Calculated properties

reconstructed clean β-Si3N4(0001), one impact of a neutral 25 eV Ar atom, incident along the normal, aimed at a point 0.1 Å from the highest Si atom, on a line that passes 0.10 Å from Si 0.6 Å below the top and 1.66 Å from N at the top, slab at 0 K, at the moment of the greatest force on the projectile by PBEsol on r2SCAN geometries (remark: not checked against measurements; one trajectory, not a mean) -> PE vs. resting slab + distant projectile 13.96 eV
ZrSi2 (space group Cmcm), free-standing 0.48 nm thick (110) film, 8 atomic layers, both faces Si-terminated and cut 0.37 Å above the next Si layer by RPBE on rescaled r2SCAN geometries (remark: partly reconstructed from the ideal cut) -> density of states at the Fermi level 0.315 states/(eV atom)
the reaction CCCHCHCC* → CCHCHCC* + C* on Ir(100) by harmonic transition-state theory on optB88-vdW//rev-vdW-DF2 (remark: the same calculation in rev-vdW-DF2 missed its lab check on barriers) -> log10 of the rate constant of the forward reaction in s⁻¹ at 200 °C -0.7, log10 of the rate constant of the forward reaction in s⁻¹ at 300 °C 1.7, log10 of the rate constant of the forward reaction in s⁻¹ at 400 °C 3.4, log10(k_rev/s⁻¹) at 300 °C, per site at unit coverages 1.2
sinoite (Si2N2O), F dopant on an O site (F_O), spin magnetic moments of 1 and 0 μB in charge states 0 and -1, respectively, metastable in charge state 0 by r2SCAN meta-GGA (remark: one charge is never the lowest (negative U); it has rearranged away from the named sites; such values missed their lab check) -> lattice relaxation energy in charge state 0, starting from the relaxed structure of charge state -1 1.81 eV, lattice relaxation energy in charge state -1, starting from the relaxed structure of charge state 0 3.21 eV
reaction NiCp(NO)* → Ni(Cp)* + NO* on Ni-terminated δ-Ni2Si(100) (axes b < a < c) precovered with 2.9 N(CH3)2 per nm², slab cell with a surface area of 1.05 nm² by harmonic transition-state theory on RPBE//rev-vdW-DF2 (remark: the layer rearranges into a higher form than its reference, and a lower one may exist; an adsorbate's ring lies on the surface, and has nearly left its metal; the barrier may be too high, as the path starts above the reactants' lowest state; may be too fast, as any rise to the separated fragments isn't counted) -> log10 of the rate constant of the forward reaction in s⁻¹ at 200 °C 1.6, log10 of the rate constant of the forward reaction in s⁻¹ at 300 °C 3.6, log10 of the rate constant of the forward reaction in s⁻¹ at 400 °C 5.0
amorphous In-Ga-Zn oxide (In:Ga:Zn = 1:2:1), O atom (bonded to 2 In and 1 Ga; 3.80 Å from the defect) at an O vacancy with one H 3.9 Å away (charge -1; as H on metal; the missing O was bonded to 1 In, 2 Ga and 1 Zn; the metals nearest to the vacant site are Ga at 1.8 Å, In at 2.0 Å, In at 2.2 Å, Zn at 2.5 Å and In at 3.2 Å) by r2SCAN meta-GGA (remark: such values missed their lab check; a learned potential made the glass; the structure isn't a minimum in HSE06; metals trap two of the electrons, and in HSE06 such forms are almost never as stable as charge +1) -> NQCC C_Q for ¹⁷O 4.22 MHz, quadrupolar asymmetry 0.85
amorphous mixed oxide of indium, gallium and zinc in the atomic proportions 2:3:1, Ga atom (bonded to 5 O at 1.87 to 2.11 Å), defect-free, melt-quenched sample 8 by r2SCAN with semicore states (remark: such values missed their lab check; a learned potential made the glass) -> ⁷¹Ga quadrupole coupling constant (C_Q) -19.9 MHz
CuAu-I ordered InGaAs2 (space group No. 115), Pt at an interstitial site (Pt_i), ordered alloy, lowest-energy configuration along the migration path by HSE06 hybrid DFT (remark: a rival form or path lies close; not checked against measurements) -> V_rel (q = 0) 19.0 Å³